Within r²SCAN with a full core hole, an O atom (of a hydroxyl; neighbours In at 2.02 Å (which has 4 O), In at 2.12 Å (5 O); H at 0.996 Å; 1.0 Å from the defect) at interstitial H (charge +1; as a hydroxyl; nearest metals Zn at 2.4 Å, In at 2.5 Å, In at 2.7 Å, In at 2.7 Å and Zn at 3.6 Å) in amorphous InGaZnO4 of low density (5.24 g/cm³) (remark: such values missed their lab check; a learned potential made the glass) is found to have an O K-edge XAS onset shift vs. the same atom in the defect-free structure of 1.90 eV and a defect-induced shift of the same atom's O K-edge absorption centroid of 0.98 eV.